Q: What does r2SCAN give for a (110)-oriented surface of aluminum nitride (AlN) [Fm-3m] (t_film = 10.0 Å)?
A: The electron affinity (EA) is 3.19 eV.
In the lab, AlN (P63mc) shows an electron affinity of 1.9 eV.

Q: What does PBEsol give for a (001)-oriented surface of galena (lead sulphide) [Fm-3m] (t_film = 14.8 Å)?
A: The electron affinity (EA) is 3.65 eV.
In the lab, PbS (Fm-3m) shows an electron affinity of 4.6 eV (300 K).